First-principles data

Within DFT (LDA), Ba2SrC6F5 in P-6m2 (compare: mixture) is found to have a volume in LDA of 12.53 Å³ per atom and a formation energy in LDA of -2.243 eV per atom.

Sc3SiB5 in R32, #155 (compare: mixture) was studied in DFT (LDA), where its volume in LDA equals 10.55 Å³ per atom and its formation energy in LDA equals -0.841 eV per atom.

Within DFT (LDA), ZrBe2 in P6/mmm, #191 (compare: mixture) is found to have a volume in LDA of 12.99 Å³ per atom and a formation energy in LDA of -0.131 eV per atom.

Within DFT (LDA), HgWS2 in P-6m2 (compare: mixture) is found to have a volume in LDA of 18.72 Å³ per atom and a formation energy in LDA of -0.687 eV per atom.